Simulation summary

compound  space group  theory  calculated band gap [eV]
BaRh₂GeAs  I4mm  HISS+SOC  0.00